Simulation summary

- NaGaSiO4 (R3), (3-1-21) surface: DFT (r2SCAN) (remark: perhaps lowered by a distortion) E_surf 1.3 J m⁻²
- Mn3Co4Si (I4/mmm), (114) surface: DFT (r2SCAN) E_surf 2.4 J m⁻²